Crystal  Method  Specific resistance [fΩ m²]
a Σ5(210) grain boundary in Rh with Cl for its roomy atom  r²SCAN (on a learned potential's structure)  0.669